DFT results

HSE06 on r2SCAN geometries gives an O atom (bonded to 2 In and 2 Ga; to 1 In and 2 Ga without the defect; 3.85 Å from the defect) at an O vacancy (charge 0; the missing O was bonded to 2 Ga and 1 Zn; nearest metals Ga at 1.1 Å, Zn at 2.1 Å, Ga at 2.8 Å, Ga at 3.0 Å and Ga at 3.2 Å) in am-InGaZnO4 (remark: such values missed their lab check; a learned potential made the glass) a ¹⁷O quadrupole coupling C_Q (eQV_zz/h) of -4.11 MHz.